First-principles data

PBEsol gives a germanium-on-manganese substitution (Ge$_\text{Mn}$) in Rb$_{2}$MnF$_{5}$ (P4/mmm, no. 123) (on 1 of 4 sublattice sites) (remark: doubtful: the moment doesn't fit the electron count, so bands are partly filled on this k-mesh) a calculated widest band gap in the vicinity of the Fermi level of 0.943 eV and a calculated energy gap between occupied and unoccupied states of 0.000 eV.
HSE06 predicts that a bismuth-on-antimony substitution (Bi$_\text{Sb}$) in Ga$_{5}$AlAs$_{5}$Sb (Cm, no. 8) (on 1 of 4 sublattice sites) has a calculated widest band gap in the vicinity of the Fermi level of 1.166 eV and a calculated energy gap between occupied and unoccupied states of 1.166 eV.
HSE06 predicts that a chlorine-on-tellurium substitution (Cl$_\text{Te}$) (site 3 of 8) in Cd$_{7}$ZnTe$_{8}$ (P3m1, no. 156) (on 1 of 24 sublattice sites) has a calculated widest band gap in the vicinity of the Fermi level of 1.176 eV and a calculated energy gap between occupied and unoccupied states of 0.000 eV.
revPBE0 predicts that a neutral Te vacancy (site 4 of 4) in HgZn3Te4 (Pm) (32-atom cell) has a calculated widest band gap in the vicinity of the Fermi level of 2.391 eV and a calculated energy gap between occupied and unoccupied states of 2.391 eV.
DD-PBE0 predicts that a neutral selenium monovacancy (V$_\text{Se}$) in LiAgAl$_{2}$Se$_{4}$ (I$\bar{4}$, no. 82) (calculated in a cell of 32 atoms) has a calculated widest band gap in the vicinity of the Fermi level of 3.255 eV and a calculated energy gap between occupied and unoccupied states of 3.255 eV.
r2SCAN0 predicts that a tellurium-on-silicon substitution (Te$_\text{Si}$) in β-Y$_{2}$Si$_{2}$O$_{7}$ (C2/m, no. 12) (on 1 of 6 sublattice sites) has a calculated widest band gap in the vicinity of the Fermi level of 5.742 eV and a calculated energy gap between occupied and unoccupied states of 5.742 eV.
r2SCAN+rVV10 predicts that a tin-on-lead substitution (Sn$_\text{Pb}$) in Pb$_{2}$GeBr$_{6}$ (P$\bar{3}$1m, no. 162) (on 1 of 6 sublattice sites) has a calculated widest band gap in the vicinity of the Fermi level of 2.397 eV and a calculated energy gap between occupied and unoccupied states of 2.397 eV.
HSE06 gives Zn3Ga2Ge3N8 (P-4) a calculated widest band gap in the vicinity of the Fermi level of 2.724 eV and a calculated energy gap between occupied and unoccupied states of 2.724 eV.